First-principles data

compound  symmetry  case  functional  E_C − E_D (DD-RSH-CAM) [eV]  defect acceptor level above the VBM (DD-RSH-CAM) [eV]  deepest defect level from the nearest band edge (DD-RSH-CAM) [eV]
β-lead monoxide  Pbcm, orthorhombic  silver-for-lead substitution  the study of a defect in DD-RSH-CAM (with r2SCAN+rVV10's lattice and size correction)  2.57  0.90  0.90